Calculated properties

## CuAl2 in I4/mcm, Na diffusion via vacancies, Al-substitutional, in a pair with V_Al, rich limits at Δμ_i = 0 or zero vacancy formation energy, whichever is reached first, without other compounds
PBEsol on r²SCAN geometries results
remark: the same calculation in r2SCAN missed its lab check; an upper bound; diffusion in real samples may be far faster
Q with thermal equilibrium vacancies (Cu-rich limit): 1.68 eV
Q with thermal equilibrium vacancies (Al-rich limit): 1.94 eV

## NiAl in Pm-3m, Co diffusion via vacancies, Ni-substitutional, in a pair with V_Ni, rich limits at Δμ_i = 0 or zero vacancy formation energy, whichever is reached first, without other compounds
r2SCAN results
remark: this method missed its lab check; an upper bound; diffusion in real samples may be far faster
Q with thermal equilibrium vacancies (Ni-rich limit): 4.22 eV
Q with thermal equilibrium vacancies (Al-rich limit): 3.16 eV